Computed values

ε-Ag<sub>3</sub>Sn (#59)
functional: HSE12s
theoretical E<sub>g</sub>: 0.00 eV
experiment: band gap = 0 eV (a metal, no gap)